Q: What does DFT-PBEsol give for 6.25 cat% La-doped polar orthorhombic HfO2 (Pca21) with charge-compensating vacancies on 1.56% of the oxygen sites and dopants sequentially filling neighboring cation layers perpendicular to the c axis (Hf30La2O63 cell at zero stress, coherent polarization reversal along the Pbcm pathway, O ions moving across the cation planes) (remark: the same calculation in r2SCAN+rVV10 missed its lab check; real films switch at far lower fields)?
A: The intrinsic coercive field from the path's steepest slope (forward) is 16.6 MV/cm and the intrinsic coercive field from the path's steepest slope (backward) is 16.6 MV/cm.

Q: What does r2SCAN+rVV10 give for wurtzite GaN doped with 20.8% B on the cation sites (no applied stress, one quasirandom Ga38B10N48 supercell, single-domain homogeneous reversal by way of the h-BN-type structure) (remark: this method missed its lab check; real films switch at far lower fields)?
A: The intrinsic coercive field from the path's steepest slope (forward) is 39.0 MV/cm and the intrinsic coercive field from the path's steepest slope (backward) is 37.0 MV/cm.

Task: estimate the DFT-PBEsol result for HfO2:(Y,F) in the polar Pca2₁ phase, 12.5% cation-site Y and 6.25% anion-site F (no applied stress, one quasirandom Hf28Y4O60F4 supercell, single-domain homogeneous reversal by way of the T phase (P4_2/nmc)) (remark: the same calculation in r2SCAN+rVV10 missed its lab check; real films switch at far lower fields).
Answer: intrinsic coercive field from the path's steepest slope (forward) 17.2 MV/cm and intrinsic coercive field from the path's steepest slope (backward) 14.4 MV/cm

Task: estimate the DFT-PBEsol result for Hf0.5Zr0.5O2:(Nb,N) in the polar Pca2₁ phase, 6.25% cation-site Nb and 3.12% anion-site N (σ = 0, one Hf15Zr15Nb2O62N2 SQS supercell, coherent polarization reversal with polar/spacer layer exchange) (remark: the same calculation in r2SCAN+rVV10 missed its lab check; another path to the same state is lower; real films switch at far lower fields).
Answer: intrinsic coercive field from the path's steepest slope (forward) 14.1 MV/cm and intrinsic coercive field from the path's steepest slope (backward) 14.4 MV/cm